At the HISS level, FeIr2Ni8 (110) (space group C2/m) (3.4-Å-thick slab) shows a calculated bandgap energy of 0.0 eV.